ordered Sc3.5In1.5N (Cmmm), temperature: 750 / DFT-HSE06 / four-phonon scattering rate normalized to the total rate for heat-carrying phonons at 750 K (BTE at the HSE06 level): 10.0 % / phonon mean free path at 50% cumulative lattice thermal conductivity at 750 K (BTE, HSE06): 17.9 nm